DFT results

When a V_{Hg}^0 center (site 1 of 2) in Hg2ZnSe3 (space group P3m1, #156) (24 atoms/cell) is calculated with SCAN (remark: doubtful: the moment doesn't fit the electron count, so bands are partly filled on this k-mesh), the total spin moment m_s of the cell is 0.778 Bohr magnetons and the maximum local spin moment is 0.098 Bohr magnetons. When a Ge_{V} center (site 1 of 2) in barium metavanadate (space group C222, #21) (1 in every 6 substituted) is calculated with DFT (r2SCAN), the total spin moment m_s of the cell is 1 Bohr magnetons and the maximum local spin moment is 0.435 Bohr magnetons. We ran r2SCAN+rVV10 on a H_{i}^0 center in ScGe2TaO8 (space group I-4m2, #119) (24 atoms/cell) and found that its total spin moment m_s of the cell is 1 Bohr magnetons. We ran DFT-LDA on a Sc_{Fe}^0 center in ScBiFe2O6 (space group Amm2, #38) (30 atoms/cell) (remark: not the ground state) and found that its total spin moment m_s of the cell is 25 Bohr magnetons and its maximum local spin moment is 3.873 Bohr magnetons.